DFT results

B on Si's site next to O on N's site in β-Si3N4 (space group P63/m) (charge -1, spin 1/2, on the N site with 3 Si at a mean 1.74 Å, about C1 symmetry, nucleus: Si with 4 N at 1.71 to 1.74 Å, 4.56 Å from the atom with the most spin) was studied in DD-PBE0 on HSE06 geometries (remark: this charge is never the stable one; the isotropic part lacks core polarization), where its isotropic part of the ²⁹Si hyperfine tensor equals -43.9 MHz and its anisotropic part b of the silicon-29 hyperfine interaction (where A∥ = a + 2b) equals -2.30 MHz.
Within DFT-HSE06, interstitial As in diamond cubic Si (space group Fd-3m) (charge 0, spin 1/2, about Cs symmetry, nucleus: Si with 1 As at 2.27 Å and 3 Si at 2.28 to 2.37 Å, 2.27 Å from the atom with the most spin) (remark: the isotropic part lacks core polarization) is found to have an isotropic part of the ²⁹Si hyperfine tensor of 3.86 MHz and an anisotropic part b of the silicon-29 hyperfine interaction (where A∥ = a + 2b) of -10.5 MHz.
A Si-on-C antisite defect neighboring the H interstitial in 4H-silicon carbide (space group P63mc, No. 186) (4H polytype, charge 0, spin 1/2, on the hexagonal site of C, about Cs symmetry, nucleus: Si with 3 C at 1.85 to 1.88 Å and 1 Si at 2.19 Å, 3.81 Å from the atom with the most spin) was studied in DFT-HSE06 (remark: this charge is never the stable one; the isotropic part lacks core polarization), where its isotropic part of the ²⁹Si hyperfine tensor equals -139 MHz and its anisotropic part b of the silicon-29 hyperfine interaction (where A∥ = a + 2b) equals -23.1 MHz.
Tc replacing Si in alpha-quartz silica (charge +2, spin 1/2, about C2 symmetry, nucleus: Si with 4 O at 1.58 to 1.73 Å, 3.26 Å from the atom with the most spin, mean of 2 alike) was studied in PBEsol on HSE06 geometries (remark: the isotropic part lacks core polarization), where its isotropic part of the ²⁹Si hyperfine tensor equals -12.4 MHz and its anisotropic part b of the silicon-29 hyperfine interaction (where A∥ = a + 2b) equals -1.56 MHz.